First-principles data

| compound | space group | case | theory | remark | result |
|---|---|---|---|---|---|
| Ag3PSe4 | P-43m | - | MACE-MPA-0 (machine-learned potential) | - | B0 42 GPa |
| C4H6Te2 | Fdd2 | - | rVV10 | - | volume 15.0 Å3/atom |
| Al2CuCoIr2 | P4mm | - | PET-OMat-S (machine-learned potential) | - | volume 12.9 Å3/atom |
| LiNbO3-type MnTiO3 | - | (0001) biaxial strain, ε = -2.4% | rigid-ion Morse (force field) | - | strain energy 14.90 meV per atom; direction-averaged in-plane stress σip (positive for tension) -9.405 GPa |
| CFN | Imm2 | at 3 GPa | rVV10 | - | conduction-band effective mass 0.80 m_0 |
| CoAuAl | F-43m | - | PBEsol | not the ground state | volume 16.6 Å3/atom |
| Al4B2N4AsP | Cm | - | PET-OMat-S (machine-learned potential) | - | heat of formation -0.78 eV/atom |
| BeCd6S3Te4 | R3m | 4 GPa | HSE06 | - | unit-cell parameter a 4.220 Å; lattice parameter c 73.71 Å; density 5.653 g/cm3; avg. NN distance rNN 2.532 Å; minimum first-shell distance around Be 2.381 Å; distance from beryllium to the furthest atom in its first coordination sphere 2.523 Å |